Calculated properties

r²SCAN+rVV10 predicts that gold substituting for iridium in IrNiV6 in Pm-3, no. 200 (1 in 4) has an energy of substitution of 2.00 eV.
GGA-PBEsol predicts that a neutral Y vacancy in Y2Fe2CSi2 in C2/m (28-atom cell, from the pure elements) has a formation energy of 4.66 eV.